Calculated properties

Q: What does r²SCAN+rVV10 give for AgRuO5P (Pnna, #52)?
A: The theoretical least direct gap is 0.50 eV.

When AlF3 (R-3c) is measured, the band gap is 11.0 eV (approximate value).
Q: What does HSE06 hybrid DFT give for aluminum fluoride (AlF3) (P4_12_12, #92)?
A: The theoretical least direct gap is 8.66 eV.

Q: What does HSE06+D3 give for aluminum titanium selenide (AlTiSe3) (Cmc2_1, #36)?
A: The theoretical least direct gap is 1.19 eV and the density is 4.63 g/cm³.

Task: estimate the HSE06 hybrid DFT result for BeScPS (P3m1, #156).
Answer: theoretical least direct gap 2.41 eV